Simulation summary

We ran PBEsol on La3RhZn3SnGe in P-6 and found that its average volume per atom is 22.1 A^3/atom.